DFT results

Formula & System & Theory & Bader charge of the reacting Re atom at the transition state [e] & Bader charge of the reacting Ti atom at the transition state [e] & Bader charge of the reacting N atom at the transition state [e] \\
\hline
uncovered Re(0001) surface & reaction Ti(NMe2)4 → Ti(NMe2)3* + NMe2* (dissociative adsorption), in-plane supercell area 1.05 nm² & r²SCAN+rVV10 & -0.09 & 1.85 & -1.17 \\